Computed values

compound  space group  case  theory  remark  result
SrHfO3  Pnma  (001) surface, against: GaN  band alignment (HSE06, as a correction to r²SCAN)  from the mean of two faces 1.7 eV apart; about 1.9 eV more on a face of like energy  barrier for holes from GaN by HSE06 -0.50 eV
ZrHf2O6(010)  Pbcn, orthorhombic  against: GaN  band alignment (HSE06, as a correction to r²SCAN)  about 0.9 eV less on a face of like energy  barrier for holes from GaN by HSE06 1.94 eV
La2O6S(20-1)  C2/c, monoclinic  against: GaN  band alignment (HSE06, as a correction to r²SCAN)  about 0.7 eV more on a face of like energy  barrier for holes from GaN by HSE06 0.90 eV; limiting barrier from GaN by HSE06 at the most stable face 0.90 eV